Zn diffusion along the Σ7 (321)[-111] symmetric tilt grain boundary in fcc Rh was studied in PBEsol (remark: the same calculation in r2SCAN missed its lab check; may depend on the cell's width), where its migration barrier of the Zn interstitial or interstitialcy (along [1-45]) equals 1.82 eV.